Relaxed structures from a DFT study of Fe at the Σ5 (210)[001] symmetric tilt grain boundary in fcc Cu

They can include metastable forms and reference structures, such as a clean host or a free molecule. Learned potentials proposed many of the starting structures, and made any amorphous part.

A periodic cell (Cu179Fe, net moment 3.1 μB), relaxed in r2SCAN with the first 30 atoms held:
180
Lattice="10.727 0 0 3.5757 7.9954 0 0 0 24.6857" pbc="T T T"
Cu 2.682 3.903 0
Cu 6.257 3.903 0
Cu 9.833 3.903 0
Cu 4.47 7.901 0
Cu 8.045 7.901 0
Cu 11.621 7.901 0
Cu 4.47 2.358 1.133
Cu 8.045 2.358 1.133
Cu 11.621 2.358 1.133
Cu 6.257 6.355 1.133
Cu 9.833 6.355 1.133
Cu 13.409 6.355 1.133
Cu 2.682 0.771 1.672
Cu 6.257 0.771 1.672
Cu 9.833 0.771 1.672
Cu 4.47 4.769 1.672
Cu 8.045 4.769 1.672
Cu 11.621 4.769 1.672
Cu 2.682 0.771 23.013
Cu 6.257 0.771 23.013
Cu 9.833 0.771 23.013
Cu 4.47 4.769 23.013
Cu 8.045 4.769 23.013
Cu 11.621 4.769 23.013
Cu 4.47 2.358 23.553
Cu 8.045 2.358 23.553
Cu 11.621 2.358 23.553
Cu 6.257 6.355 23.553
Cu 9.833 6.355 23.553
Cu 13.409 6.355 23.553
Cu 2.682 3.206 2.561
Cu 6.257 3.206 2.562
Cu 9.833 3.205 2.561
Cu 4.469 7.204 2.562
Cu 8.045 7.205 2.561
Cu 11.621 7.204 2.561
Cu 0.893 1.569 3.403
Cu 4.469 1.569 3.403
Cu 8.045 1.569 3.403
Cu 2.682 5.567 3.403
Cu 6.256 5.567 3.402
Cu 9.832 5.567 3.403
Cu 4.469 3.987 4.156
Cu 8.045 3.985 4.155
Cu 11.62 3.986 4.153
Cu 6.257 7.984 4.156
Cu 9.833 7.983 4.156
Cu 13.407 7.984 4.156
Cu 2.681 2.389 4.967
Cu 6.257 2.388 4.967
Cu 9.831 2.388 4.968
Cu 4.468 6.388 4.967
Cu 8.044 6.386 4.965
Cu 11.622 6.385 4.967
Cu 0.893 0.785 5.782
Cu 4.469 0.784 5.781
Cu 8.043 0.784 5.782
Cu 2.68 4.782 5.78
Cu 6.256 4.783 5.779
Cu 9.832 4.782 5.78
Cu 4.469 3.186 6.556
Cu 8.044 3.187 6.556
Cu 11.619 3.187 6.552
Cu 6.256 7.185 6.557
Cu 9.832 7.182 6.554
Cu 13.408 7.184 6.558
Cu 2.683 1.582 7.37
Cu 6.257 1.583 7.373
Cu 9.828 1.582 7.371
Cu 4.468 5.581 7.368
Cu 8.043 5.58 7.37
Cu 11.619 5.58 7.373
Cu 2.68 3.986 8.18
Cu 6.256 3.984 8.179
Cu 9.831 3.984 8.18
Cu 4.466 7.982 8.185
Cu 8.049 7.98 8.179
Cu 11.616 7.979 8.182
Cu 4.47 2.402 8.936
Cu 8.041 2.403 8.938
Cu 11.62 2.398 8.929
Cu 6.256 6.407 8.935
Cu 9.832 6.4 8.938
Cu 13.406 6.4 8.937
Cu 2.68 0.772 9.783
Cu 6.255 0.767 9.782
Cu 9.831 0.768 9.785
Cu 4.477 4.773 9.771
Cu 8.033 4.775 9.773
Cu 11.619 4.762 9.785
Cu 2.701 3.225 10.654
Cu 6.256 3.203 10.663
Cu 9.81 3.221 10.653
Cu 4.471 7.212 10.668
Cu 8.041 7.202 10.661
Cu 11.616 7.198 10.665
Cu 4.464 1.617 11.212
Cu 8.045 1.615 11.212
Cu 2.691 5.623 11.212
Cu 6.252 5.615 11.214
Cu 9.822 5.621 11.213
Fe 0.892 1.683 11.256
Cu 2.682 0.049 12.346
Cu 9.829 0.046 12.345
Cu 6.252 0.057 12.343
Cu 4.473 4.056 12.345
Cu 8.038 4.055 12.343
Cu 11.618 4.091 12.342
Cu 0.89 1.567 13.53
Cu 4.466 1.593 13.479
Cu 8.044 1.591 13.479
Cu 2.679 5.589 13.481
Cu 6.261 5.585 13.481
Cu 9.825 5.592 13.479
Cu 2.671 3.176 14.008
Cu 6.256 3.177 14.019
Cu 9.837 3.177 14.008
Cu 4.47 7.165 14.02
Cu 8.044 7.177 14.022
Cu 11.614 7.173 14.015
Cu 2.691 0.742 14.92
Cu 6.255 0.747 14.908
Cu 9.818 0.739 14.919
Cu 4.466 4.739 14.908
Cu 8.045 4.739 14.91
Cu 11.616 4.744 14.91
Cu 4.467 2.386 15.75
Cu 8.043 2.385 15.749
Cu 11.617 2.39 15.77
Cu 6.256 6.38 15.751
Cu 9.83 6.38 15.751
Cu 13.405 6.379 15.751
Cu 2.68 3.966 16.503
Cu 6.255 3.965 16.504
Cu 9.829 3.965 16.504
Cu 4.467 7.964 16.499
Cu 8.048 7.962 16.507
Cu 11.613 7.961 16.506
Cu 2.682 1.568 17.317
Cu 6.256 1.569 17.316
Cu 9.829 1.568 17.318
Cu 4.468 5.566 17.314
Cu 8.043 5.565 17.316
Cu 11.619 5.563 17.316
Cu 4.468 3.175 18.13
Cu 8.043 3.173 18.131
Cu 11.619 3.176 18.138
Cu 6.256 7.173 18.128
Cu 9.832 7.17 18.131
Cu 13.407 7.171 18.128
Cu 0.893 0.772 18.904
Cu 4.469 0.773 18.906
Cu 8.043 0.772 18.906
Cu 2.682 4.771 18.905
Cu 6.256 4.771 18.905
Cu 9.831 4.77 18.906
Cu 2.681 2.379 19.72
Cu 6.256 2.379 19.72
Cu 9.832 2.379 19.721
Cu 4.469 6.377 19.718
Cu 8.043 6.377 19.719
Cu 11.62 6.376 19.719
Cu 4.47 3.979 20.531
Cu 8.044 3.979 20.531
Cu 11.621 3.98 20.534
Cu 6.257 7.977 20.531
Cu 9.832 7.976 20.53
Cu 13.408 7.976 20.53
Cu 0.894 1.562 21.284
Cu 4.469 1.562 21.284
Cu 8.045 1.562 21.284
Cu 2.683 5.56 21.283
Cu 6.257 5.561 21.283
Cu 9.832 5.56 21.283
Cu 2.682 3.203 22.124
Cu 6.257 3.203 22.125
Cu 9.833 3.203 22.124
Cu 4.47 7.201 22.124
Cu 8.045 7.2 22.124
Cu 11.621 7.2 22.124

A periodic cell (Cu180Fe, net moment 3 μB), relaxed in r2SCAN with the first 30 atoms held:
181
Lattice="10.727 0 0 3.5757 7.9954 0 0 0 24.6857" pbc="T T T"
Cu 2.682 3.903 0
Cu 6.257 3.903 0
Cu 9.833 3.903 0
Cu 4.47 7.901 0
Cu 8.045 7.901 0
Cu 11.621 7.901 0
Cu 4.47 2.358 1.133
Cu 8.045 2.358 1.133
Cu 11.621 2.358 1.133
Cu 6.257 6.355 1.133
Cu 9.833 6.355 1.133
Cu 13.409 6.355 1.133
Cu 2.682 0.771 1.672
Cu 6.257 0.771 1.672
Cu 9.833 0.771 1.672
Cu 4.47 4.769 1.672
Cu 8.045 4.769 1.672
Cu 11.621 4.769 1.672
Cu 2.682 0.771 23.013
Cu 6.257 0.771 23.013
Cu 9.833 0.771 23.013
Cu 4.47 4.769 23.013
Cu 8.045 4.769 23.013
Cu 11.621 4.769 23.013
Cu 4.47 2.358 23.553
Cu 8.045 2.358 23.553
Cu 11.621 2.358 23.553
Cu 6.257 6.355 23.553
Cu 9.833 6.355 23.553
Cu 13.409 6.355 23.553
Cu 2.682 3.2 2.551
Cu 6.258 3.2 2.552
Cu 9.833 3.199 2.557
Cu 4.468 7.201 2.551
Cu 8.045 7.199 2.553
Cu 11.623 7.2 2.552
Cu 0.891 1.557 3.397
Cu 4.47 1.555 3.391
Cu 8.047 1.557 3.398
Cu 2.683 5.556 3.389
Cu 6.255 5.557 3.391
Cu 9.833 5.559 3.384
Cu 4.468 3.969 4.135
Cu 8.042 3.97 4.138
Cu 11.623 3.971 4.137
Cu 6.251 7.968 4.14
Cu 9.839 7.965 4.144
Cu 13.408 7.971 4.147
Cu 2.682 2.367 4.944
Cu 6.255 2.365 4.946
Cu 4.463 6.37 4.945
Cu 8.041 6.368 4.945
Cu 11.629 6.369 4.946
Cu 9.833 2.368 4.962
Cu 4.468 0.75 5.748
Cu 9.835 4.767 5.729
Cu 0.889 0.762 5.772
Cu 8.05 0.757 5.775
Cu 2.687 4.761 5.754
Cu 6.247 4.758 5.75
Cu 4.467 3.157 6.526
Cu 8.033 3.155 6.522
Cu 11.633 3.16 6.525
Cu 9.84 7.147 6.537
Cu 6.244 7.153 6.533
Cu 13.412 7.162 6.547
Cu 2.698 1.545 7.332
Cu 6.24 1.538 7.33
Cu 8.031 5.547 7.324
Cu 4.465 5.555 7.344
Cu 11.636 5.559 7.335
Cu 9.83 1.553 7.38
Cu 6.239 3.946 8.136
Cu 2.697 3.954 8.146
Cu 9.833 3.971 8.065
Cu 8.042 7.922 8.131
Cu 11.621 7.939 8.18
Cu 4.469 7.955 8.174
Cu 4.47 2.357 8.907
Cu 7.997 2.352 8.888
Cu 11.666 2.358 8.892
Cu 9.827 6.337 8.911
Cu 6.245 6.356 8.91
Cu 13.424 6.374 8.928
Cu 2.727 0.704 9.727
Cu 6.209 0.695 9.722
Cu 4.475 4.733 9.747
Cu 8.006 4.744 9.716
Cu 11.651 4.747 9.723
Cu 9.83 0.722 9.819
Fe 9.827 3.217 10.366
Cu 2.718 3.163 10.614
Cu 6.226 3.172 10.613
Cu 4.491 7.134 10.642
Cu 8.041 7.137 10.629
Cu 11.599 7.124 10.639
Cu 1.021 1.532 11.172
Cu 7.908 1.522 11.17
Cu 4.475 1.559 11.204
Cu 2.687 5.534 11.201
Cu 9.819 5.549 11.2
Cu 6.262 5.557 11.209
Cu 4.477 4.008 12.342
Cu 8.035 3.987 12.338
Cu 11.616 3.99 12.337
Cu 13.404 7.782 12.336
Cu 6.309 7.967 12.342
Cu 9.779 7.95 12.341
Cu 9.825 2.156 12.38
Cu 7.877 1.545 13.513
Cu 1.05 1.553 13.512
Cu 4.476 1.571 13.481
Cu 2.683 5.549 13.484
Cu 9.821 5.542 13.484
Cu 6.263 5.569 13.48
Cu 11.593 7.141 14.04
Cu 4.489 7.155 14.042
Cu 2.727 3.185 14.077
Cu 6.214 3.193 14.079
Cu 8.047 7.143 14.055
Cu 9.829 3.251 14.348
Cu 9.828 0.761 14.844
Cu 4.472 4.757 14.942
Cu 2.735 0.718 14.961
Cu 6.204 0.71 14.969
Cu 8.011 4.755 14.97
Cu 11.648 4.759 14.962
Cu 13.415 6.4 15.749
Cu 4.47 2.376 15.78
Cu 8.001 2.374 15.791
Cu 11.661 2.379 15.789
Cu 9.83 6.35 15.771
Cu 6.249 6.37 15.775
Cu 2.697 3.974 16.54
Cu 4.465 7.97 16.5
Cu 11.622 7.959 16.499
Cu 6.238 3.963 16.551
Cu 9.833 3.985 16.625
Cu 8.043 7.934 16.555
Cu 2.691 1.563 17.348
Cu 9.832 1.567 17.303
Cu 4.463 5.575 17.34
Cu 11.637 5.574 17.348
Cu 6.246 1.557 17.352
Cu 8.032 5.562 17.361
Cu 9.841 7.161 18.146
Cu 13.411 7.178 18.135
Cu 4.466 3.171 18.161
Cu 8.034 3.169 18.163
Cu 11.634 3.174 18.16
Cu 6.244 7.17 18.151
Cu 0.889 0.774 18.91
Cu 4.468 0.765 18.931
Cu 8.05 0.769 18.909
Cu 2.687 4.774 18.93
Cu 6.247 4.771 18.933
Cu 9.836 4.779 18.953
Cu 2.683 2.376 19.741
Cu 6.255 2.375 19.74
Cu 9.833 2.378 19.723
Cu 4.463 6.38 19.738
Cu 8.042 6.379 19.74
Cu 11.63 6.379 19.738
Cu 8.043 3.979 20.547
Cu 11.624 3.979 20.548
Cu 6.252 7.977 20.543
Cu 9.837 7.974 20.54
Cu 13.409 7.978 20.538
Cu 4.468 3.977 20.55
Cu 0.89 1.562 21.288
Cu 4.47 1.559 21.294
Cu 8.048 1.562 21.287
Cu 2.683 5.56 21.297
Cu 6.254 5.562 21.293
Cu 9.835 5.564 21.299
Cu 2.681 3.203 22.135
Cu 6.258 3.203 22.133
Cu 9.833 3.203 22.129
Cu 4.468 7.204 22.134
Cu 8.045 7.202 22.133
Cu 11.623 7.203 22.133

A slab (Cu179Fe, net moment 2.9 μB), relaxed in r2SCAN with the first 30 atoms held:
180
Lattice="10.727 0 0 3.5757 7.9954 0 0 0 36.25" pbc="T T F"
Cu 2.678 0.809 16.051
Cu 6.254 0.809 16.051
Cu 9.829 0.809 16.051
Cu 4.466 4.806 16.051
Cu 8.042 4.806 16.051
Cu 11.617 4.806 16.051
Cu 4.466 2.399 16.594
Cu 8.042 2.399 16.594
Cu 11.617 2.399 16.594
Cu 6.254 6.396 16.594
Cu 9.829 6.396 16.594
Cu 13.405 6.396 16.594
Cu 2.678 3.949 17.728
Cu 6.254 3.949 17.728
Cu 9.829 3.949 17.728
Cu 4.466 7.947 17.728
Cu 8.042 7.947 17.728
Cu 11.617 7.947 17.728
Cu 4.466 2.401 18.861
Cu 8.042 2.401 18.861
Cu 11.617 2.401 18.861
Cu 6.254 6.399 18.861
Cu 9.829 6.399 18.861
Cu 13.405 6.399 18.861
Cu 2.678 0.811 19.405
Cu 6.254 0.811 19.405
Cu 9.829 0.811 19.405
Cu 4.466 4.809 19.405
Cu 8.042 4.809 19.405
Cu 11.617 4.809 19.405
Cu 0.887 1.619 6.489
Cu 4.463 1.619 6.489
Cu 8.039 1.619 6.489
Cu 2.675 5.617 6.489
Cu 6.251 5.617 6.49
Cu 9.826 5.617 6.49
Cu 2.675 3.2 7.162
Cu 6.25 3.2 7.163
Cu 9.826 3.2 7.163
Cu 4.463 7.198 7.163
Cu 8.038 7.198 7.163
Cu 11.614 7.198 7.163
Cu 2.675 0.785 7.911
Cu 6.25 0.785 7.911
Cu 9.827 0.785 7.911
Cu 4.463 4.783 7.912
Cu 8.038 4.783 7.912
Cu 11.614 4.783 7.912
Cu 4.463 2.419 8.766
Cu 8.039 2.419 8.766
Cu 11.615 2.419 8.766
Cu 6.251 6.417 8.767
Cu 9.827 6.417 8.767
Cu 13.402 6.417 8.766
Cu 0.888 0.015 9.56
Cu 4.463 0.015 9.56
Cu 8.039 0.015 9.559
Cu 2.676 4.012 9.56
Cu 6.251 4.012 9.559
Cu 9.827 4.012 9.559
Cu 2.677 1.604 10.349
Cu 6.252 1.604 10.35
Cu 9.828 1.604 10.35
Cu 4.464 5.602 10.35
Cu 8.04 5.602 10.35
Cu 11.616 5.602 10.35
Cu 4.465 3.204 11.157
Cu 8.04 3.204 11.157
Cu 11.616 3.204 11.157
Cu 6.253 7.201 11.158
Cu 9.829 7.202 11.157
Cu 13.404 7.202 11.157
Cu 0.889 0.809 11.952
Cu 4.465 0.809 11.952
Cu 8.04 0.809 11.951
Cu 2.677 4.807 11.952
Cu 6.252 4.807 11.952
Cu 9.828 4.807 11.952
Cu 2.677 2.415 12.756
Cu 6.253 2.415 12.756
Cu 9.828 2.415 12.756
Cu 4.465 6.413 12.757
Cu 8.04 6.413 12.756
Cu 11.616 6.413 12.757
Cu 2.677 0.016 13.565
Cu 6.253 0.016 13.564
Cu 9.828 0.016 13.564
Cu 4.465 4.013 13.564
Cu 8.04 4.014 13.564
Cu 11.616 4.014 13.564
Cu 0.889 1.601 14.327
Cu 4.465 1.601 14.327
Cu 8.041 1.6 14.326
Cu 2.677 5.598 14.327
Cu 6.253 5.598 14.327
Cu 9.828 5.598 14.327
Cu 2.678 3.24 15.161
Cu 6.254 3.24 15.162
Cu 9.829 3.24 15.162
Cu 4.466 7.238 15.162
Cu 8.042 7.238 15.162
Cu 11.617 7.238 15.163
Cu 2.678 3.242 20.29
Cu 6.254 3.241 20.294
Cu 9.83 3.241 20.294
Cu 4.466 7.239 20.294
Cu 8.042 7.238 20.294
Cu 11.617 7.238 20.295
Cu 0.889 1.602 21.133
Cu 4.466 1.602 21.132
Cu 8.041 1.602 21.133
Cu 2.679 5.599 21.133
Cu 6.252 5.6 21.134
Cu 9.828 5.599 21.133
Cu 2.677 0.018 21.887
Cu 6.253 0.018 21.886
Cu 9.828 0.017 21.887
Cu 4.464 4.015 21.887
Cu 8.041 4.017 21.886
Cu 11.616 4.017 21.886
Cu 2.676 2.419 22.695
Cu 6.253 2.417 22.703
Cu 9.827 2.417 22.702
Cu 4.464 6.415 22.704
Cu 8.039 6.415 22.704
Cu 11.615 6.414 22.701
Cu 0.887 0.81 23.508
Cu 4.465 0.81 23.507
Cu 8.04 0.811 23.509
Cu 2.675 4.808 23.509
Cu 6.251 4.808 23.508
Cu 9.828 4.807 23.509
Cu 4.463 3.211 24.291
Cu 8.041 3.212 24.293
Cu 11.615 3.211 24.291
Cu 6.25 7.209 24.295
Cu 9.831 7.206 24.291
Cu 13.4 7.207 24.292
Cu 2.677 1.609 25.096
Cu 6.251 1.607 25.104
Cu 9.827 1.609 25.105
Cu 4.461 5.604 25.104
Cu 8.04 5.609 25.102
Cu 11.616 5.606 25.107
Cu 0.885 0.005 25.908
Cu 4.465 0.007 25.908
Cu 8.038 0.008 25.906
Cu 2.675 4.002 25.91
Cu 6.252 4.002 25.902
Cu 9.827 4.006 25.905
Cu 4.461 2.422 26.7
Cu 8.039 2.424 26.695
Cu 11.617 2.418 26.696
Cu 6.249 6.411 26.697
Cu 9.826 6.418 26.699
Cu 13.4 6.419 26.699
Fe 2.677 0.816 27.52
Cu 6.25 0.829 27.494
Cu 9.824 0.828 27.493
Cu 4.459 4.825 27.493
Cu 8.04 4.825 27.49
Cu 11.615 4.821 27.494
Cu 6.249 3.199 28.345
Cu 9.827 3.193 28.346
Cu 11.612 7.188 28.343
Cu 2.676 3.197 28.365
Cu 4.457 7.187 28.362
Cu 8.043 7.189 28.359
Cu 0.879 1.615 29.11
Cu 4.474 1.62 29.115
Cu 8.035 1.616 29.093
Cu 2.665 5.611 29.099
Cu 6.255 5.612 29.094
Cu 9.829 5.603 29.096
Cu 2.677 0.038 29.803
Cu 6.263 0.027 29.773
Cu 9.81 0.036 29.775
Cu 4.469 4.044 29.776
Cu 8.039 4.026 29.769
Cu 11.607 4.027 29.781

A slab (Cu179Fe, net moment 3.2 μB), relaxed in r2SCAN with the first 30 atoms held:
180
Lattice="10.727 0 0 3.5757 7.9954 0 0 0 36.25" pbc="T T F"
Cu 2.678 0.809 16.051
Cu 6.254 0.809 16.051
Cu 9.829 0.809 16.051
Cu 4.466 4.806 16.051
Cu 8.042 4.806 16.051
Cu 11.617 4.806 16.051
Cu 4.466 2.399 16.594
Cu 8.042 2.399 16.594
Cu 11.617 2.399 16.594
Cu 6.254 6.396 16.594
Cu 9.829 6.396 16.594
Cu 13.405 6.396 16.594
Cu 2.678 3.949 17.728
Cu 6.254 3.949 17.728
Cu 9.829 3.949 17.728
Cu 4.466 7.947 17.728
Cu 8.042 7.947 17.728
Cu 11.617 7.947 17.728
Cu 4.466 2.401 18.861
Cu 8.042 2.401 18.861
Cu 11.617 2.401 18.861
Cu 6.254 6.399 18.861
Cu 9.829 6.399 18.861
Cu 13.405 6.399 18.861
Cu 2.678 0.811 19.405
Cu 6.254 0.811 19.405
Cu 9.829 0.811 19.405
Cu 4.466 4.809 19.405
Cu 8.042 4.809 19.405
Cu 11.617 4.809 19.405
Cu 0.887 1.618 6.49
Cu 4.463 1.617 6.49
Cu 8.039 1.617 6.49
Cu 2.675 5.615 6.49
Cu 6.251 5.615 6.49
Cu 9.826 5.615 6.49
Cu 2.675 3.199 7.163
Cu 6.251 3.199 7.163
Cu 9.826 3.199 7.163
Cu 4.463 7.197 7.163
Cu 8.039 7.197 7.163
Cu 11.614 7.197 7.163
Cu 2.675 0.783 7.912
Cu 6.251 0.783 7.912
Cu 9.827 0.783 7.912
Cu 4.463 4.781 7.912
Cu 8.039 4.781 7.912
Cu 11.614 4.781 7.912
Cu 4.463 2.418 8.767
Cu 8.039 2.417 8.767
Cu 11.615 2.417 8.767
Cu 6.251 6.415 8.767
Cu 9.827 6.415 8.767
Cu 13.402 6.415 8.767
Cu 0.888 0.013 9.56
Cu 4.464 0.013 9.56
Cu 8.04 0.013 9.56
Cu 2.676 4.011 9.56
Cu 6.252 4.011 9.56
Cu 9.827 4.011 9.56
Cu 9.828 1.603 10.35
Cu 2.677 1.603 10.35
Cu 6.253 1.603 10.35
Cu 4.465 5.601 10.35
Cu 8.04 5.601 10.35
Cu 11.616 5.601 10.35
Cu 4.465 3.203 11.158
Cu 8.041 3.203 11.158
Cu 11.616 3.203 11.158
Cu 6.253 7.2 11.158
Cu 9.829 7.2 11.158
Cu 13.404 7.201 11.158
Cu 0.889 0.809 11.952
Cu 4.465 0.809 11.952
Cu 8.041 0.809 11.952
Cu 2.677 4.806 11.952
Cu 6.253 4.806 11.952
Cu 9.829 4.806 11.952
Cu 2.677 2.415 12.757
Cu 6.253 2.415 12.757
Cu 9.828 2.414 12.756
Cu 4.465 6.412 12.757
Cu 8.041 6.412 12.756
Cu 11.616 6.412 12.757
Cu 2.677 0.016 13.564
Cu 6.253 0.016 13.564
Cu 9.829 0.015 13.564
Cu 4.465 4.013 13.564
Cu 8.041 4.013 13.564
Cu 11.616 4.013 13.564
Cu 0.889 1.6 14.327
Cu 4.465 1.6 14.327
Cu 8.041 1.6 14.327
Cu 2.677 5.598 14.327
Cu 6.253 5.598 14.327
Cu 9.829 5.598 14.327
Cu 2.678 3.24 15.162
Cu 6.254 3.24 15.162
Cu 9.83 3.24 15.161
Cu 4.466 7.238 15.162
Cu 8.042 7.238 15.162
Cu 11.617 7.238 15.162
Cu 2.678 3.24 20.293
Cu 6.254 3.24 20.294
Cu 9.829 3.24 20.293
Cu 4.465 7.238 20.293
Cu 8.042 7.238 20.294
Cu 11.617 7.238 20.294
Cu 0.889 1.601 21.133
Cu 4.466 1.602 21.133
Cu 8.041 1.601 21.134
Cu 2.677 5.599 21.133
Cu 6.254 5.599 21.133
Cu 9.828 5.599 21.132
Cu 2.676 0.018 21.885
Cu 6.254 0.017 21.886
Cu 9.827 0.017 21.887
Cu 4.464 4.016 21.885
Cu 8.04 4.016 21.887
Cu 11.615 4.015 21.884
Cu 2.675 2.418 22.702
Cu 6.252 2.417 22.703
Cu 9.827 2.417 22.703
Cu 4.463 6.416 22.702
Cu 8.041 6.415 22.704
Cu 11.614 6.414 22.703
Cu 0.886 0.81 23.509
Cu 4.464 0.809 23.504
Cu 8.039 0.81 23.51
Cu 2.674 4.809 23.508
Cu 6.251 4.808 23.507
Cu 9.828 4.807 23.507
Cu 4.463 3.211 24.291
Cu 8.039 3.211 24.293
Cu 11.615 3.211 24.293
Cu 6.251 7.208 24.291
Cu 9.828 7.207 24.296
Cu 13.401 7.21 24.294
Cu 2.679 1.605 25.099
Cu 6.248 1.606 25.101
Cu 9.825 1.61 25.105
Cu 4.462 5.608 25.101
Cu 8.04 5.604 25.103
Cu 11.613 5.606 25.105
Cu 0.887 0.008 25.906
Cu 4.465 0.003 25.903
Cu 8.035 0.005 25.911
Cu 2.676 4.003 25.901
Cu 6.246 4.004 25.902
Cu 9.827 4.002 25.913
Cu 4.461 2.417 26.692
Cu 8.031 2.416 26.695
Cu 11.619 2.416 26.696
Cu 6.249 6.416 26.688
Cu 9.826 6.409 26.703
Cu 13.399 6.417 26.692
Cu 2.678 0.819 27.492
Cu 6.244 0.818 27.494
Cu 9.824 0.822 27.491
Cu 4.458 4.829 27.487
Cu 8.034 4.814 27.494
Cu 11.617 4.819 27.498
Cu 2.683 3.196 28.336
Cu 6.237 3.192 28.336
Cu 4.465 7.199 28.349
Cu 8.039 7.179 28.335
Fe 9.824 3.164 28.409
Cu 11.605 7.187 28.359
Cu 0.927 1.607 29.113
Cu 4.458 1.608 29.092
Cu 7.998 1.602 29.111
Cu 2.681 5.628 29.087
Cu 6.241 5.612 29.08
Cu 9.822 5.588 29.113
Cu 2.698 0.009 29.782
Cu 6.223 0.01 29.785
Cu 9.825 0.065 29.769
Cu 4.459 4.03 29.77
Cu 7.993 4.02 29.801
Cu 11.656 4.027 29.802
